Compound; Method; log₁₀ of the dark current density J_dark [A/cm²]
Te in a 4 µm thick Si layer doped at 1 × 10¹⁶ cm⁻³; drift-diffusion with capture rates from HSE06-corrected PBE levels and PBE couplings; -19.2